DFT results

compound & symmetry & system & functional & remark & highest optical phonon frequency at Γ [cm-1] \\
\hline
O1-NiO2 & P-3m1 & +1.5% shear strain between [11-20] and [0001] & r²SCAN+D3(BJ) & without LO-TO splitting & 682 \\
Pb3Ge4 & R-3m & - & PBEsol & without LO-TO splitting & 235 \\